Task: estimate the rev-vdW-DF2 result for SiH3(NiPr2) adsorbed on bare TiN(100) (coverage 0.86 per nm², intact).
Answer: shortest adsorbate–surface Si–N distance 1.78 Å